Q: What does HSE06 give for a (112̄0)-oriented Hf₂ZrC₂N surface in P3m1 (9.8 Å thick film)?
A: The mean density of states in a window of roughly ±0.2 eV centred on EF is 0.224 states/eV per atom.

Q: What does MS-B86bl give for Pt₃Au in Pmmm?
A: The mean density of states in a window of roughly ±0.4 eV centred on EF is 1.236 states/eV per atom.

Task: estimate the r2SCAN result for a (110)-oriented AuGeP₂ surface in I4̄2d (3.9 Å thick film).
Answer: surface energy σ 0.64 J m-2

Task: estimate the PET-OMat-S (machine-learned potential) result for Ga₈Al₂AsPSb₈ in Cm.
Answer: isotropic aggregate VP 4.197 km/s, vt (polycrystal) 2.435 km/s and θD from the mean sound velocity 263.3 K

Task: estimate the BEEF-vdW result for the Zn_{Pd} defect (next to 4 Hf and 8 Pd) in HfPd₆Al in P4/mmm (1 of 24 replaced).
Answer: mean density of states in a window of roughly ±0.4 eV centred on EF 0.198 states/eV per atom

Q: What does PBEsol give for CoRh₂SeS₃ in R3̄m?
A: The vt (polycrystal) is 2.707 km/s and the θD from the mean sound velocity is 360.0 K.

Task: estimate the HSE06 result for a (101̄0)-oriented Cu₅Al surface in P6̄2m (11.5 Å thick film) (remark: doubtful: it includes the strain energy of another functional's geometry).
Answer: surface energy σ 1.57 J m-2

Task: estimate the HISS result for YZnPS in R-3m.
Answer: me* 0.36 m_e

Q: What does EAM (force field) give for Co₃NiAg₂Al₁₅ in Cm (remark: doubtful: it relaxed to a cell whose proportions differ from the given one's by over 8%)?
A: The vt (polycrystal) is 2.944 km/s and the θD from the mean sound velocity is 393.6 K.

Q: What does PBEsol give for the Cu_{Rh} defect (next to 7 Mg, 6 Rh and 1 V) in Mg₃VRh₄ in R3̄m (1 of 16 replaced)?
A: The substitution energy is 0.91 eV.

Q: What does r2SCAN give for a neutral Sn-on-Ge antisite (next to 1 Se and 5 Te) in Sn2Ge4SeTe5 in Pm (24-atom cell)?
A: The theoretical highest occupied to lowest unoccupied eigenvalue gap is 0.154 eV.

Task: estimate the PET-OMat-S+D3(BJ) (machine-learned potential) result for PbBrI in P6̄2m.
Answer: heat of formation -1.05 eV atom⁻¹